First-principles data

When the Si adatom on the C11b WSi2(103) slab terminated by a plane of Si and W atoms (unreconstructed surface) is calculated with PBEsol (remark: not checked against measurements; this ideal face wouldn't be stable in equilibrium; may not be converged with the cell's size), the ΔE_f^eff vs. stoichiometric bulk at 300 °C is -0.19 eV.